{"formula": "ordered MgTe0.2Se0.8", "sg": "Immm", "case": "ε_biax = +2% in the (100) plane, all other strains zero", "xc": "vdW-DF", "hole effective mass (harmonic mean over directions) [m₀]": 0.421}